DFT results

## molybdenum diselenide, 2D sheet
GGA-PBEsol results
mean in-plane Young's modulus of the sheet: 113.3 N/m

## vanadium disulfide, 2D sheet
PET-OMat-S (machine-learned potential) results
mean in-plane Young's modulus of the sheet: 85.46 N/m

## molybdenum disulfide, 2D sheet
GGA-PBEsol results
mean in-plane Young's modulus of the sheet: 133.2 N/m

## gallium selenide, 2D sheet
DFT-LDA results
mean in-plane Young's modulus of the sheet: 74.59 N/m

## yttrium(III) telluride, 2D sheet
PET-OMat-S+D3(BJ) (machine-learned potential) results
mean in-plane Young's modulus of the sheet: 54.90 N/m

## germanium monosulfide, 2D sheet
GGA-PBE results
mean in-plane Young's modulus of the sheet: 37.18 N/m

## Bi2SeTe2, sheet
PET-MAD-S 1.6 (machine-learned potential) results
mean in-plane Young's modulus of the sheet: 45.88 N/m

## cadmium selenide, 2D sheet
GGA-PBE results
mean in-plane Young's modulus of the sheet: 23.39 N/m

## ZrSSe, 2D sheet
GGA-PBE results
mean in-plane Young's modulus of the sheet: 66.89 N/m

## PtTe2, sheet
PET-OMAD-S+D3(BJ) (machine-learned potential) results
mean in-plane Young's modulus of the sheet: 39.77 N/m

## BiSbSeTe2, sheet
GGA-PBEsol results
mean in-plane Young's modulus of the sheet: 56.07 N/m

## ordered W0.5Mo0.5Te2, 2D sheet
r2SCAN meta-GGA results
mean in-plane Young's modulus of the sheet: 86.74 N/m

## cadmium chloride, 2D sheet
GGA-PBE results
mean in-plane Young's modulus of the sheet: 24.17 N/m

## gallium(II) sulfide, 2D sheet
PET-OMAD-S (machine-learned potential) results
mean in-plane Young's modulus of the sheet: 79.32 N/m

## antimony trisulfide, 2D sheet
PET-OMAD-S (machine-learned potential) results
mean in-plane Young's modulus of the sheet: 50.48 N/m

## InGaTe2, sheet
GGA-PBE results
mean in-plane Young's modulus of the sheet: 45.51 N/m

## TiS2, sheet
PET-OMat-S (machine-learned potential) results
mean in-plane Young's modulus of the sheet: 68.31 N/m

## magnesium chloride, 2D sheet
PET-MAD-S 1.6 (machine-learned potential) results
mean in-plane Young's modulus of the sheet: 40.01 N/m

## Sn2GeSe6, 2D sheet
PET-OMat-S (machine-learned potential) results
mean in-plane Young's modulus of the sheet: 51.71 N/m

## ordered W0.5Mo0.5Se2, 2D sheet
PET-MAD-S 1.6 (machine-learned potential) results
mean in-plane Young's modulus of the sheet: 93.51 N/m

## LaOCl, sheet
GGA-PBEsol results
mean in-plane Young's modulus of the sheet: 93.52 N/m

## BaBi2Te4, 2D sheet
r2SCAN meta-GGA results
mean in-plane Young's modulus of the sheet: 62.39 N/m

## indium monosulfide, 2D sheet
GGA-PBE results
mean in-plane Young's modulus of the sheet: 53.86 N/m

## manganese phosphorus triselenide, 2D sheet
GGA-PBE results
remark: not the ground state
mean in-plane Young's modulus of the sheet: 47.79 N/m
largest spin moment on one atom: 4.286 μB

## aluminum nitride, 2D sheet
PET-MAD-S 1.6+D3(BJ) (machine-learned potential) results
mean in-plane Young's modulus of the sheet: 127.6 N/m

## lead chloride, 2D sheet
SCAN results
mean in-plane Young's modulus of the sheet: 19.28 N/m

## Ga2TeSe, sheet
GGA-PBE results
mean in-plane Young's modulus of the sheet: 57.92 N/m

## GST124, 2D sheet
PET-OMat-S (machine-learned potential) results
mean in-plane Young's modulus of the sheet: 53.99 N/m

## tin dioxide, 2D sheet
GGA-PBEsol results
mean in-plane Young's modulus of the sheet: 123.7 N/m

## W2S3Se, sheet
PET-OMAD-S (machine-learned potential) results
mean in-plane Young's modulus of the sheet: 130.1 N/m

## NbOSe, 2D sheet
PET-OMat-S (machine-learned potential) results
mean in-plane Young's modulus of the sheet: 101.0 N/m

## NiO, sheet
PET-OMat-S (machine-learned potential) results
mean in-plane Young's modulus of the sheet: 83.76 N/m